compound & system & theory & remark & segregation energy from its most stable site in bulk Rh (negative if bound) (most stable site) [eV] \\
\hline
H at the Σ11 [1$\bar{1}$0] symmetric tilt grain boundary with (113) boundary plane in fcc Rh & solute coverage 1.19 atoms/nm² & RPBE & the same calculation in r2SCAN missed its lab check & -0.15 \\